Computed values

ZnIrF6 (space group P-31c, No. 163) was studied in MVS, where its net spin moment equals 0.12 μB/atom.